We ran HSE06 on interfacial boron impurity on silicon lattice sites, ScSi(010) on Si(001) (1.69×10¹⁴ per cm²) (remark: another sort of site lies lower; a nearly equal site gives another shift; a lone dopant may differ; an idealized interface; the same calculation in r2SCAN failed its lab check) and found that its substitutional impurity energy in the bulk of the silicon, referenced to the principal interfacial site is 1.20 eV, its energy for Si-site substitution in the third atomic layer of Si with respect to the main interfacial site is 0.10 eV, its E(Si site, 2nd atomic layer of Si) − E(main interface site) is 0.00 eV and its E(Si site, bulk ScSi) − E(main interface site) is 1.42 eV.
We ran HSE06 on K as an interstitial at the interface of SiO2 on Si(001), abrupt model (1.69×10¹⁴ per cm²) (remark: energies inside the insulator are largely the cost of charging the slab; a lone dopant may differ; an idealized interface; this method failed its lab check) and found that its energy change on moving from the main interface site to an interstitial site in the bulk of silicon is 4.31 eV and its relative energy of the interface interstitial (main interface site as zero) is 0.00 eV.
We ran HSE06 on Pt_Co at the CoSi₂(110)/Si(110) interface (1.59×10¹⁴ per cm²) (remark: the contact is strongly strained; an idealized interface; the same calculation in r2SCAN failed its lab check) and found that its energy on the Co site in the first atomic layer of CoSi₂ relative to the main interface site is 0.00 eV and its E(Co site, bulk CoSi₂) − E(main interface site) is 0.06 eV.
We ran HSE06 on substitutional Pb on the Ge site at the GaAs/Ge(001) interface (1.55×10¹⁴ per cm²) and found that its substitutional impurity energy in the bulk of the germanium, referenced to the principal interfacial site is 0.21 eV and its energy with respect to the main interfacial site when replacing Ge in the first atomic layer of germanium is 0.00 eV.
We ran r2SCAN on Mg in place of Ge or Si at the interface of Ge on Si0.25Ge0.75(001) (1.59×10¹⁴ per cm²) (remark: the alloy is an ordered stand-in) and found that its energy with respect to the main interfacial site when replacing Ge in the first atomic layer of germanium is 0.02 eV, its E(Ge site, 2nd atomic layer of Ge) − E(main interface site) is 0.00 eV and its substitutional impurity energy in the bulk of the germanium, referenced to the principal interfacial site is -0.02 eV.
We ran HSE06 on interstitial H at the TiN(001)/In₀.₅Ga₀.₅As(001) interface (1.44×10¹⁴ per cm²) (remark: the contact is strongly strained; an idealized interface; the same calculation in r2SCAN failed its lab check on Si and Ge) and found that its energy of an interstitial in In₀.₅Ga₀.₅As away from the interface, relative to the main interface site is 1.77 eV, its relative energy of the interface interstitial (main interface site as zero) is 0.00 eV and its energy of an interstitial in TiN away from the interface, relative to the main interface site is 2.45 eV.
We ran HSE06 on Fe as an interstitial at the interface of SiO2 on Si(110), abrupt model (1.59×10¹⁴ per cm²) (remark: a nearly equal site gives another shift; energies inside the insulator are largely the cost of charging the slab; an idealized interface; this method failed its lab check) and found that its energy change on moving from the main interface site to an interstitial site in the bulk of silicon is -0.11 eV and its relative energy of the interface interstitial (main interface site as zero) is 0.00 eV.
When Zn in place of Ge or Si at the interface of Si0.75Ge0.25 on Si(001) (1.69×10¹⁴ per cm²) is calculated with HSE06 (remark: the alloy is an ordered stand-in), the substitutional impurity energy in the bulk of the silicon, referenced to the principal interfacial site is 0.32 eV, the energy on the Si site in the first atomic layer of Si₀.₇₅Ge₀.₂₅ relative to the main interface site is 0.11 eV, the solute energy relative to the main interface site (substituted for Si, second atomic layer on the Si₀.₇₅Ge₀.₂₅ side) is 0.00 eV and the E(Si site, bulk Si₀.₇₅Ge₀.₂₅) − E(main interface site) is -0.04 eV.
We ran r2SCAN on P on the shared Ge/Si sublattice at the interface of Ti₅Si₃(0001) with Si₀.₅Ge₀.₅(111) (1.88×10¹⁴ per cm²) (remark: another sort of site lies lower; the contact is strongly strained; an idealized interface; this method failed its lab check) and found that its E(Ge site, bulk Si₀.₅Ge₀.₅) − E(main interface site) is 2.12 eV, its E(Si site, bulk Si₀.₅Ge₀.₅) − E(main interface site) is 2.14 eV, its energy at the Si site in the sixth atomic layer of Si₀.₅Ge₀.₅ relative to the main interface site is 1.97 eV, its site energy for Ge-site substitution in the third atomic plane of Si₀.₅Ge₀.₅ (referenced to the main interfacial site) is 1.52 eV, its energy on the Ge site in the first atomic layer of Si₀.₅Ge₀.₅ relative to the main interface site is 1.29 eV and its energy on the Si site in the first atomic layer of Ti₅Si₃ relative to the main interface site is 0.65 eV.
We ran HSE06 on type-B NiSi₂ contact on Si(111), NiSi₂(111)∥Si(111), with S dopant atoms on interfacial Si sites (1.95×10¹⁴ per cm²) (remark: a lone dopant may differ; an idealized interface; the same calculation in r2SCAN failed its lab check) and found that its substitutional impurity energy in the bulk of the silicon, referenced to the principal interfacial site is 0.80 eV, its energy for Si-site substitution in the third atomic layer of Si with respect to the main interfacial site is 0.86 eV, its energy on the Si site in the first atomic layer of NiSi₂ relative to the main interface site is 0.00 eV and its E(Si site, bulk NiSi₂) − E(main interface site) is 1.23 eV.
When Ge in place of Si at the interface of CoSi2(111) on Si(111), type A (1.95×10¹⁴ per cm²) is calculated with r2SCAN (remark: the contact is strongly strained; an idealized interface; this method failed its lab check), the substitutional impurity energy in the bulk of the silicon, referenced to the principal interfacial site is 0.01 eV, the energy at the substitutional site in the sixth Si atomic layer relative to the main interface site is 0.01 eV, the energy for Si-site substitution in the third atomic layer of Si with respect to the main interfacial site is 0.00 eV, the E(Si site, 2nd atomic layer of Si) − E(main interface site) is 0.01 eV, the energy with respect to the main interfacial site when replacing Si in the first atomic layer of silicon is 0.11 eV and the energy on the Si site in the first atomic layer of CoSi₂ relative to the main interface site is 0.56 eV.